Simulation summary

Crystal	System	Functional	Remark	Result
polar Pca2₁ phase of ZrO2 with 6.25 cat.% Yb and compensating vacancies on 1.56% of O sites	stress-free boundary conditions, one quasirandom Zr30Yb2O63 simulation cell, whole-cell polarization switching that swaps polar and spacer layers	HSE06 on r²SCAN+rVV10 geometries	not checked against measurements	polarisation switching barrier 32.8 meV per formula unit
polar Pca2₁ phase of ZrO2 with 6.25 cat.% Sc and compensating vacancies on 1.56% of O sites	(111) film, -2% biaxial strain, Zr30Sc2O63 SQS cell, homogeneous polarization switching via the tetragonal phase	HSE06 on r²SCAN+rVV10 geometries	not checked against measurements; probably an upper bound	polarisation switching barrier 21.2 meV per formula unit
polar orthorhombic ZrO2 (space group 29) with a cation-site Ce fraction of 3.12%	stress-free boundary conditions, one quasirandom Zr31CeO64 simulation cell, whole-cell polarization switching that swaps polar and spacer layers	LDA	not checked against measurements	polarisation switching barrier 32.5 meV per formula unit; energy difference between the reversed and initial states at fixed dopant positions -0.1 meV per formula unit; spontaneous polarisation along c, taken as half the switched charge 54.9 μC/cm2
polar orthorhombic (Pca21) HfO2 with Si on 6.25% of the cation sites, with the dopants filling adjacent cation planes in turn, normal to the polar phase's c axis	stress-free, Hf30Si2O64 cell, uniform polarization reversal through the tetragonal structure	HSE06 on r²SCAN+rVV10 geometries	not checked against measurements; the tetragonal structure is distorted	polarisation switching barrier 21.6 meV per formula unit